Calculated properties

* Ag2Al2SnS6 [C2/m, monoclinic], temp. 300 K: r2SCAN meta-GGA frequency below which heat is carried in 100 nm grains (50%) 80 cm-1, frequency below which heat is carried in 100 nm grains (90%) 215 cm-1
* MnP2O6 [C2/c, monoclinic], temp. 300 K: r²SCAN+U frequency below which heat is carried in 100 nm grains (90%) 262 cm-1
* Pb2(BO3)Br [P321, trigonal], temp. 300 K: r2SCAN meta-GGA frequency below which heat is carried in 100 nm grains (90%) 188 cm-1
* Cu6CrO8 [Pm-3, cubic], temp. 300 K: r²SCAN+U frequency below which heat is carried in 100 nm grains (50%) 88 cm-1, frequency below which heat is carried in 100 nm grains (90%) 221 cm-1
* GaPO3S [P1, triclinic], temp. 300 K: r2SCAN meta-GGA frequency below which heat is carried in 100 nm grains (50%) 68 cm-1, frequency below which heat is carried in 100 nm grains (90%) 136 cm-1
* AgSO4 [P-1, triclinic], temp. 300 K: r2SCAN meta-GGA frequency below which heat is carried in 100 nm grains (90%) 215 cm-1
* AgP2O6 [Cmcm, orthorhombic], temp. 300 K: r2SCAN meta-GGA frequency below which heat is carried in 100 nm grains (50%) 116 cm-1, frequency below which heat is carried in 100 nm grains (90%) 419 cm-1
* α-Na2Si2O5, temp. 300 K: r2SCAN meta-GGA frequency below which heat is carried in 100 nm grains (50%) 89 cm-1
* Nd2Co(SO4)2(TeO3)2 [P-1, triclinic], temp. 300 K: r²SCAN+U frequency below which heat is carried in 100 nm grains (90%) 188 cm-1
* BaMo2O5(SeO3)2 [Cmc2_1, orthorhombic], temp. 300 K: r2SCAN meta-GGA frequency below which heat is carried in 100 nm grains (90%) 310 cm-1
* NbO(PO4) [Pna21], at 300 K: r2SCAN meta-GGA frequency below which heat is carried in 100 nm grains (50%) 164 cm-1
* Pd(NO3)2 [P21/c], at 300 K: r²SCAN+rVV10 frequency below which heat is carried in 100 nm grains (50%) 61 cm-1, frequency below which heat is carried in 100 nm grains (90%) 183 cm-1